compound & symmetry & method & result \\
\hline
ordered KNaTe$_{0.5}$S$_{0.5}$ & No. 99 & r2SCAN+rVV10 & V$_{zz}$ at the S nucleus -0.98 ×10²¹ V/m²; asymmetry parameter of the electric field gradient at S 0.00; absolute value of eQV_zz/h at the sulfur nucleus 1.64 MHz; S NQR frequency ν$_{NQR}$ (highest line) 0.819 MHz \\
MnNiP$_4$ & No. 10 & r2SCAN & V$_{zz}$ at the Mn nucleus 9.58 ×10²¹ V/m²; asymmetry parameter of the electric field gradient at Mn 0.79; absolute value of eQV_zz/h at the manganese nucleus 76.5 MHz; Mn NQR frequency ν$_{NQR}$ (highest line) 20.9 MHz; V$_{zz}$ at the Ni nucleus -2.23 ×10²¹ V/m²; asymmetry parameter of the electric field gradient at Ni 0.37 \\
Ca$_2$Pt$_3$CuGa$_4$ & No. 115 & r2SCAN & V$_{zz}$ at the Ca nucleus 1.48 ×10²¹ V/m²; asymmetry parameter of the electric field gradient at Ca 0.22; absolute value of eQV_zz/h at the calcium nucleus 1.46 MHz; Ca NQR frequency ν$_{NQR}$ (highest line) 0.312 MHz; V$_{zz}$ at the Cu nucleus 3.54 ×10²¹ V/m²; asymmetry parameter of the electric field gradient at Cu 0.00 \\
TlDyP$_2$Se$_6$ & No. 4 & r2SCAN+rVV10 & V$_{zz}$ at the Tl nucleus 4.90 ×10²¹ V/m²; asymmetry parameter of the electric field gradient at Tl 0.20 \\
CuPtTe$_4$ & No. 10 & r2SCAN+rVV10 & V$_{zz}$ at the Cu nucleus 0.96 ×10²¹ V/m²; asymmetry parameter of the electric field gradient at Cu 0.53; absolute value of eQV_zz/h at the copper nucleus 5.13 MHz; Cu NQR frequency ν$_{NQR}$ (highest line) 2.68 MHz \\
Cs4MnGe3Br12 & Im-3m & r2SCAN+U+rVV10 & V$_{zz}$ at the Cs nucleus -0.48 ×10²¹ V/m²; asymmetry parameter of the electric field gradient at Cs 0.01; absolute value of eQV_zz/h at the cesium nucleus 0.040 MHz; Cs NQR frequency ν$_{NQR}$ (highest line) 0.009 MHz; V$_{zz}$ at the Mn nucleus 0.00 ×10²¹ V/m²; V$_{zz}$ at the Ge nucleus 3.03 ×10²¹ V/m² \\
LaNi3P2 & C2/m & r2SCAN & V$_{zz}$ at the La nucleus -4.32 ×10²¹ V/m²; asymmetry parameter of the electric field gradient at La 0.07; absolute value of eQV_zz/h at the lanthanum nucleus 21.5 MHz; La NQR frequency ν$_{NQR}$ (highest line) 4.61 MHz \\
ScPd$_2$Zn$_3$ & No. 191 & r2SCAN & V$_{zz}$ at the Sc nucleus 5.51 ×10²¹ V/m²; asymmetry parameter of the electric field gradient at Sc 0.00; absolute value of eQV_zz/h at the scandium nucleus 29.3 MHz; Sc NQR frequency ν$_{NQR}$ (highest line) 6.28 MHz; V$_{zz}$ at the Pd nucleus 0.40 ×10²¹ V/m²; asymmetry parameter of the electric field gradient at Pd 0.00 \\
Sr2GeAsN & P21/m & r2SCAN & V$_{zz}$ at the Ge nucleus -16.9 ×10²¹ V/m²; asymmetry parameter of the electric field gradient at Ge 0.34; absolute value of eQV_zz/h at the germanium nucleus 79.9 MHz; Ge NQR frequency ν$_{NQR}$ (highest line) 13.2 MHz; V$_{zz}$ at the As nucleus -13.7 ×10²¹ V/m²; asymmetry parameter of the electric field gradient at As 0.61 \\
LaAu$_3$F$_{12}$ & No. 167 & r2SCAN & V$_{zz}$ at the La nucleus -2.81 ×10²¹ V/m²; asymmetry parameter of the electric field gradient at La 0.00; absolute value of eQV_zz/h at the lanthanum nucleus 14.0 MHz; La NQR frequency ν$_{NQR}$ (highest line) 3.00 MHz \\
Cs$_2$BaI$_2$Cl$_2$ & No. 139 & r2SCAN+rVV10 & V$_{zz}$ at the Cs nucleus -1.42 ×10²¹ V/m²; asymmetry parameter of the electric field gradient at Cs 0.00; absolute value of eQV_zz/h at the cesium nucleus 0.118 MHz; Cs NQR frequency ν$_{NQR}$ (highest line) 0.025 MHz; V$_{zz}$ at the Ba nucleus 5.45 ×10²¹ V/m²; asymmetry parameter of the electric field gradient at Ba 0.00 \\
SnSb$_2$Te$_4$ & No. 63 & r2SCAN+rVV10 & V$_{zz}$ at the Sn nucleus 19.4 ×10²¹ V/m²; asymmetry parameter of the electric field gradient at Sn 0.24; V$_{zz}$ at the Sb nucleus 2.45 ×10²¹ V/m²; asymmetry parameter of the electric field gradient at Sb 0.66; absolute value of eQV_zz/h at the antimony nucleus 32.2 MHz; Sb NQR frequency ν$_{NQR}$ (highest line) 9.02 MHz \\